Computed values

InZnCsBr6 (P312, No. 149) by mTASK → electron effective mass 1.92 m_e
ZrTi2Sr3O9 (P-3m1, No. 164) by r²SCAN → electron effective mass 0.64 m_e
PbGe4SiN8 (R3m, No. 160) by mBJ → electron effective mass 0.35 m_e
GaSnInF6 (P3, No. 143) by rVV10 → electron effective mass 0.63 m_e
MgNaCsO2 (C2/c, No. 15) by r2SCAN+D3(BJ)-ATM → electron effective mass 0.35 m_e
Mg2SiTe4 (I-42m, No. 121) by GGA-PBEsol → electron effective mass 0.62 m_e
SrBaSeSO8 (P3m1, No. 156) by r2SCAN+D3(BJ)-ATM → electron effective mass 0.68 m_e
Cd4ZnS3Te2 (R3m) by r²SCAN (remark: doubtful: the gap is so narrow that the bands may be inverted) → electron effective mass 0.10 m_e